Si–O scission in Si(OH)3-OH by HF2⁻(aq), associative attack at 1 molar etchant, with 2 more water molecules included explicitly by PBE0-D3(BJ)/SMD//B3LYP-D4 (remark: this method missed its lab check; the change with temperature is unreliable) → log10(k_Eyring/s⁻¹) per bond at 80 °C with 1 mol/L etchant 4.5
diamond (C), substitutional cobalt (CoC), total magnetic moment 1 μB for q = 0 and 2 μB for q = -1 by HISS (remark: such values missed their lab check) → vertical emission energy for radiative electron capture at charge state 0 2.27 eV, vertical absorption energy for exciting an electron from the defect at charge -1 to the conduction band 2.77 eV, photon energy of vertical emission on hole capture at charge -1, if radiative 3.25 eV, vertical photoionisation energy for hole release from charge state 0 3.75 eV
monoclinic HfO2, sulfur–tungsten complex (SO–WHf), charge 0, spin 1, on the O site with 3 Hf at a mean 2.08 Å, about C1 symmetry, nucleus: Hf with 6 O at 2.03 to 2.25 Å and 1 S at 2.53 Å, 3.49 Å from the atom with the most spin by hybrid DFT (HSE06) (remark: hardly checked against measurements for such a metal; the isotropic part lacks core polarization) → A_iso(¹⁷⁷Hf) 15.5 MHz, ¹⁷⁷Hf anisotropic hyperfine parameter b (A∥ = a + 2b) 0.66 MHz
O vacancy near the o-HfO2(100)/a-Al2O3 interface, orthorhombic HfO2, 2.1 Å from interface 2, Hf CN = 3 by hybrid DFT (HSE06) (remark: one site in one model) → net spin moment, q = +1 1 μB, closest Hf–Hf distance across the vacancy at charge +1 3.57 angstrom, peak single-atom spin from Hirshfeld population analysis, on Hf, in the +1 charge state 0.40 μB
MoSi2 in I4/mmm, chemical (antisite) disorder, LRO parameter η = 0.76 (η = 1 perfectly ordered, η = 0 random), spins initialized parallel by DFT (PBEsol) (remark: relaxed without spin) → typical spacing from one molybdenum atom to the closest other molybdenum atom 3.00 angstrom, typical nearest-neighbor distance from Mo to Si 2.53 angstrom, typical spacing from one silicon atom to the closest other silicon atom 2.52 angstrom
the gas-phase protolysis Rh(CH2CHCHCH2)Cp + HCl → Rh(CH2CHCHCH2)Cl + CpH by transition-state theory with Eckart tunneling on PBE0-D3(BJ)//ωB97X-D3(BJ) (remark: the same calculation in ωB97M-V missed its lab check on rates; part of the path wasn't followed, so the barrier may be higher) → log10 of the high-pressure-limit rate constant (cm³ molecule⁻¹ s⁻¹) at 100 °C -26.2, log10 of the high-pressure-limit rate constant (cm³ molecule⁻¹ s⁻¹) at 200 °C -23.4, log10 of the high-pressure-limit rate constant (cm³ molecule⁻¹ s⁻¹) at 300 °C -21.6, log10 of the high-pressure-limit rate constant (cm³ molecule⁻¹ s⁻¹) at 400 °C -20.3
MgO in Fm-3m, Ti on Mg's site next to a vacancy of O, charge 0, spin 1, about C4v symmetry, nucleus: Mg with 5 O at 2.09 to 2.11 Å, 4.08 Å from the atom with the most spin by hybrid DFT (HSE06) (remark: the isotropic part lacks core polarization) → ²⁵Mg isotropic hyperfine coupling constant 4.43 MHz, b(²⁵Mg) = (A∥ − a)/2 0.18 MHz
vapour-phase ligand metathesis SiH(N(CH3)2)3 + SiH2Cl2 → SiHCl(N(CH3)2)2 + SiH2ClN(CH3)2 by ωB97M-V//ωB97X-D3(BJ) → Eckart-barrier tunneling enhancement factor at the highest saddle point at 100 °C 1, Eckart-barrier tunneling enhancement factor at the highest saddle point at 200 °C 1, Eckart-barrier tunneling enhancement factor at the highest saddle point at 300 °C 1, Eckart-barrier tunneling enhancement factor at the highest saddle point at 400 °C 1
OH/H-terminated AlN(10-10) (one OH on each surface Al, one H on each surface N), band of the bend of OH bonded to Al (mixed with the Al-O stretch of OH bonded to Al; 4 modes per cell) at the reacting site before the step O-H* + HfCl4 → O-HfCl3* + HCl, A_cell = 0.9 nm² by r2SCAN+rVV10 (remark: not checked against measurements) → infrared intensity I⊥ (per cell, field perpendicular to the surface plane) 62 km/mol
α-cristobalite SiO2(101) with a single-silanol surface concentration of 4.9 × 10¹⁴ cm⁻², reaction La-O-H* + AlMe3 → La-O-AlMe2* + CH4 (next cycle's ligand exchange; following O-H* + LaCp3 → O-La(C5H5)2* + CpH and then O-La(C5H5)2* + H2O → O-La(C5H5)(OH)* + CpH and then O-La(C5H5)(OH)* + H2O → O-La(OH)2* + CpH; the grafted La is bonded to two O and two OH of the surface), lateral cell size 1.63 nm² by HSE06-D3(BJ)//r2SCAN+rVV10 (remark: the starting surface has a lower form) → slab ε_LUMO referenced to the vacuum level (after the step, any evolved gas removed) -1.16 eV
perovskite polymorph of BaTiO3, (001) layer strained to match the LaNiO3 lattice in plane, P4mm symmetry, referred to pseudocubic axes a ≤ b by PBEsol on r2SCAN+rVV10 geometries (remark: this method missed its lab check) → electronic contribution to the permittivity along a 5.95, ion-clamped dielectric constant along b 5.95, c-axis electronic dielectric constant 4.94
Ga2O3 (amorphous), O atom (bonded to 3 Ga at 1.86 to 1.90 Å) (the highest in coupling of 4 such), defect-free, melt-quenched sample 7 by r2SCAN with semicore states (remark: such values missed their lab check; a learned potential made the glass) → ¹⁷O QCC (C_Q) 6.77 MHz
SiFN(CH3)2* → N(CH3)2* + SiF* on the Si-terminated HfSi(210) surface (b < c < a) by r2SCAN+rVV10//rev-vdW-DF2 (remark: the same calculation in rev-vdW-DF2 missed its lab check; the saddle has no imaginary mode on a rigid slab) → intrinsic activation energy of the surface step, from the adsorbed reactant 1.23 eV
amorphous In-Ga-Zn oxide (In:Ga:Zn = 2:3:1), O atom (bonded to 2 Ga and 1 Zn; 3.24 Å from the defect) at an O vacancy holding one H (charge +1; as H on metal; the missing O was bonded to 2 In and 1 Ga; nearest metals Ga at 1.9 Å, In at 1.9 Å, In at 2.5 Å, Ga at 2.9 Å and Zn at 3.0 Å) by HSE06 on r2SCAN geometries (remark: such values missed their lab check; a learned potential made the glass) → ¹⁷O QCC (C_Q) 5.94 MHz
amorphous In-Zn oxide (In:Zn = 1:2), O atom (bonded to 4 In; 3.72 Å from the defect) at interstitial H (charge -1; as H on metal; nearest metals Zn at 1.8 Å, In at 1.9 Å, In at 2.3 Å, Zn at 2.8 Å and Zn at 3.2 Å) by DFT (r2SCAN) (remark: not checked against measurements; a learned potential made the glass; usually not the lowest form at this charge; includes a lasting rearrangement of the glass; without the cell's charged background, about 0.2 eV higher per unit of positive charge; with the core hole its sign may differ) → initial-state O 1s core-level shift (CLS) from the mean O binding energy in the defect-free film 0.05 eV, O 1s binding energy shift in the initial-state approximation, relative to the same atom without the defect -0.04 eV
amorphous phase of LaAlO3, reaction La-O + H2 → La-H + H-O of one molecule with one La-O bond, at the bond with the most stable TS found by rev-vdW-DF2 on r2SCAN+rVV10 geometries (remark: barely checked against measurements; a learned potential made the glass; probably about 0.2 eV too low, to judge by coupled cluster on molecules; the search is unsure in glasses with a metal; the attacked bond doesn't fully break) → activation energy relative to the molecule's lowest-energy state next to the bond 0.33 eV
bare Ir(111), ordered monolayer of the thiol C6H6S (R-SH → RS* + ½ H2, R = phenyl), 4.49 molecules per nm², 2 per cell by r2SCAN+rVV10 on rev-vdW-DF2 geometries (remark: this kind of calculation missed its lab check; such changes were mostly too negative) → work-function modification Δϕ due to the coating -2.06 eV
porous OSG low-k dielectric (SiCOH) with Si:CH3 = 3:2 (represented by Si27C18O45H54), reaction Si-CH3 + HBr → Si-Br + CH4 of one molecule with one Si-CH3 bond, one bond selected for low ETS, r = 1.84 Å, θ(Si–C–X) = 111°/111°/111°, nearest neighbors of attacked Si: 3 O and 1 C, of leaving C: 3 H and 1 Si by rev-vdW-DF2 on r2SCAN+rVV10 geometries (remark: barely checked against measurements; the glass is a bond-switching model; probably about 0.2 eV too low, to judge by coupled cluster on molecules) → energy of the transition state with respect to the separated reactants (free molecule and glass) 1.31 eV, activation energy relative to the molecule's lowest-energy state next to the bond 1.71 eV
hafnon (HfSiO4), nitrogen–nitrogen complex (NO–NO), charge +1, spin 1/2, about C1 symmetry, nucleus: O with 1 Si at 1.61 Å and 2 Hf at 2.13 to 2.30 Å, 2.83 Å from the atom with the most spin by DD-PBE0 on HSE06 geometries (remark: a lower, rearranged state exists; the sign means little, as η is near 1) → electric quadrupole interaction constant eQV_zz/h of O-17 -2.87 MHz
short-circuited NbN(111)/Hf0.5Zr0.5O2(001)/NbN(111) capacitor with a polar Pca2_1 film and Nb-terminated electrodes, 8 cation planes thick, ordered alloy, rock-salt NbN strained to fit the film, abrupt single-domain model, polarization counted from cubic fluorite, polarized from bottom to top, with one O moved from the film's outermost layer into the electrode at the bottom interface, one per 79 Å², neutral cell by RPBE on r2SCAN+rVV10 geometries (remark: the same calculation in r2SCAN+rVV10 missed its lab check; an electrode reconstructed; the defect may be spread over several sites) → E(O moved into electrode) − E(O on its original site) 0.58 eV
low-density amorphous InGaZnO4 (5.53 g/cm³), O atom (of a hydroxyl; neighbours In at 2.19 Å (which has 6 O), In at 2.20 Å (6 O), Zn at 2.27 Å (4 O); H at 0.981 Å; 0.98 Å from the defect) at interstitial H (charge +1; as a hydroxyl; nearest metals In at 2.6 Å, In at 2.6 Å, Zn at 2.8 Å, Ga at 3.0 Å and Ga at 3.0 Å), smeared by 1 eV, energy axis anchored to the peak position measured for ZnO by r2SCAN with half a core hole (remark: not checked against measurements; a learned potential made the glass) → X-ray absorption cross-section σ at O K-edge peak 1 of 2 1.07 Mb, O K-edge absorption cross section at the 2nd of 2 peaks 1.27 Mb
amorphous indium-zinc oxide (1:1 In:Zn), In atom (neighbours O at 2.09, 2.14, 2.17, 2.23 and 2.46 Å; H at 1.83 Å; nearest metal Zn at 2.80 Å; 1.83 Å from the defect) at an O vacancy holding two H (charge 0; as two H on metals; the missing O was bonded to 3 In and 1 Zn; nearest metals Zn at 1.9 Å, In at 2.1 Å, In at 2.2 Å, In at 2.8 Å and In at 3.0 Å) by LAK ΔSCF on r2SCAN geometries (remark: not checked against measurements; a learned potential made the glass) → EB(In 3d) − ⟨EB(In 3d, defect-free film)⟩ -0.18 eV
a bilayer of GaSe-type GaInS2 (S-In-Ga-S from the bottom) on GaSe-type GaInS2 (S-Ga-In-S from the bottom) in AbbA BaaB stacking, sites lettered from the bottom, anions in capitals by DFT-LDA (remark: not checked against measurements) → d_int (distance between the layers' facing atomic planes) 2.913 angstrom, ω_shear (rigid layers) 14.9 cm^-1, LB mode frequency (rigid-layer approximation) 29.6 cm^-1
amorphous phase of GeO2, one H2O molecule, at one cell's bottleneck, in a ring of 11 Ge and 11 O atoms, centred 2.18 Å from the nearest atom of the undisturbed glass, closest contact H to O 1.89 Å, at the transition state by r2SCAN+rVV10 (remark: a learned potential made the glass) → net AIM charge on the molecule 0.01 e, longest molecular bond length 0.972 angstrom, maximum host-atom displacement 0.55 angstrom, strain energy E_strain of the host glass 0.37 eV
gaseous Al2(C11H21N3Si2)2(Me)2 (C11H21N3Si2 has SMILES C[Si](C)(C)N=c1cccc([N-][Si](C)(C)C)[n-]1), of the crystal in space group P21/c, Z = 4 (primitive cell) by rev-vdW-DF2 → μ 2.38 D, average aluminum–nitrogen bond length 1.915 angstrom, average aluminum–carbon bond length 1.959 angstrom
NbC in Fm-3m, platinum hopping between interstitial positions by DFT (r2SCAN) → Bader charge on Pt at the saddle point -0.41 e, Pt magnetic moment at the saddle point 0 μB, relaxation volume at the saddle point 26.9 Å3, shortest Pt–C separation in the transition-state geometry 1.96 angstrom, shortest Pt–Nb separation in the transition-state geometry 2.24 angstrom
amorphous In-Zn oxide (In:Zn = 2:1), O atom (bonded to 3 In and 1 Zn; 3.86 Å from the defect) at an O vacancy holding two H (charge 0; as two H on metals; the missing O was bonded to 4 In; nearest metals In at 1.7 Å, In at 2.4 Å, In at 2.4 Å, In at 2.8 Å and Zn at 3.7 Å) by LAK on r2SCAN geometries (remark: such values missed their lab check; a learned potential made the glass; includes a lasting rearrangement of the glass) → ¹⁷O QCC (C_Q) 3.25 MHz
wurtzite ZnO:Y with 8.33% cation-site substitution and 4.17% of cation sites vacant for charge compensation, fully relaxed, one Zn42Y4O48 SQS, uniform switching through the layered hexagonal (P6_3/mmc) structure by DFT (PBEsol) → spontaneous polarization Ps (half the switched charge along c) 85.5 μC/cm²
bare (110)-oriented molybdenum surface, C atom (bonded to 3 H and O) of intact adsorbed Hf(MeCp)2Me(OMe), areal coverage of 0.65 per square nanometer by PBEsol ΔSCF on r2SCAN+rVV10 geometries (remark: its lab check passed, but had no case like this; partly dissociated, with a bond stretched by over 18%; at best metastable, as a reacted form is lower) → C 1s core-level binding energy relative to EF (calibrated against one experimental peak) 286.34 eV
Hf0.5Zr0.5O2 (polar orthorhombic Pca2₁) doped with Lu on 6.25% of the cation sublattice and charge-balanced by vacancies on 1.56% of O sites, (001) epitaxial film, -2% biaxial strain, alloy modeled by one Hf15Zr15Lu2O63 SQS, polarization reversal of 32 formula units along the lowest path found without constraints by DFT-LDA (remark: not checked against measurements; the path passes a structure below both polar states) → ferroelectric switching barrier 30.9 meV per formula unit
Al,Cl-codoped t-ZrO2 (P42/nmc) with 6.25% Al on the cation sublattice and 3.12% Cl on the anion sublattice, fully relaxed, single Zr30Al2O62Cl2 SQS by r2SCAN+rVV10 → average QTAIM atomic charge of Al 2.57 e, average QTAIM atomic charge of Zr 2.69 e, average QTAIM atomic charge of O -1.36 e, average QTAIM atomic charge of Cl -0.76 e
intermediate in the gas-phase exchange of ligands between RuHF4 and BH3 to give RuH2F3 and BH2F, quartet, with both the old and the new bonds by PW6B95-D3(BJ)//ωB97X-D3(BJ) (remark: not checked against measurements) → relative enthalpy at 298 K (vs. separated reactants) -92.3 kJ mol⁻¹